As4S5 [P21/m], Sb on As's site
functional: the study of a defect (r2SCAN+rVV10, against HSE06's band edges)
formation energy of the defect with the Fermi level at mid-gap, under growth conditions that favour it: 0.23 eV

MoW2Nb [Immm]
functional: DFT-r2SCAN
bulk modulus K: 271 GPa